Computed values

[DFT-PBEsol] hexagonal BaTiS3 in P63/mmc, hexagonal, on the lattice of BaZrS3: average distance from each atom to its closest neighbor = 2.640 Å, mean bond length between the Ti site and its 6 nearest neighbours = 2.453 Å